formula & symmetry & method & calculated direct gap E$_g$,dir [eV] & observed \\
\hline
Sn & P43212 & mBJ & 0.284 & Sn (α, Fd-3m): band gap 0.0 eV (0 K) \\